- isolated slab with 8 metal-atom layers built from bulk ferroelectric Pca21 ZrO₂ in the (101) orientation, without surface passivation, polar axis along [001]: r2SCAN+rVV10 (remark: not checked against measurements; it may have no barrier to the lower form; only metastable) average Bader charge per cation in cation layer 1 from the P+ surface 2.57 e, average Bader charge per cation in cation layer 2 from the P+ surface 2.64 e, average Bader charge per cation in cation layer 3 from the P+ surface 2.67 e, average Bader charge per cation in cation layer 4 from the P+ surface 2.68 e, average Bader charge per cation in cation layer 5 from the P+ surface 2.68 e, average Bader charge per cation in cation layer 6 from the P+ surface 2.69 e
- isolated slab with 5 metal-atom layers built from bulk ferroelectric Pca21 HfO₂ in the (111) orientation, top and bottom surfaces each losing 1 O per 45 Å² cell and gaining 2 Cl per O lost, polar direction c: r2SCAN+rVV10 (remark: not checked against measurements) average Bader charge per cation in cation layer 1 from the P+ surface 2.61 e, average Bader charge per cation in cation layer 2 from the P+ surface 2.66 e, average Bader charge per cation in cation layer 3 from the P+ surface 2.66 e, average Bader charge per cation in cation layer 4 from the P+ surface 2.67 e, average Bader charge per cation in cation layer 5 from the P+ surface 2.63 e
- a free-standing (010) film of 6 cation layers cut from monoclinic (P21/c) Hf0.5Zr0.5O2, Hf and Zr in alternate planes, with 3 H2O taken up on each face per 27 Å² cell: r2SCAN+rVV10 (remark: not checked against measurements; some molecules are loosely bound and turn easily; sensitive to the arrangement of H) mean QTAIM charge of the cations in cation plane 1 from the surface with the higher vacuum level 2.68 e, mean QTAIM charge of the cations in cation plane 2 from the surface with the higher vacuum level 2.66 e, mean QTAIM charge of the cations in cation plane 3 from the surface with the higher vacuum level 2.66 e, mean QTAIM charge of the cations in cation plane 4 from the surface with the higher vacuum level 2.66 e, mean QTAIM charge of the cations in cation plane 5 from the surface with the higher vacuum level 2.66 e, mean QTAIM charge of the cations in cation plane 6 from the surface with the higher vacuum level 2.69 e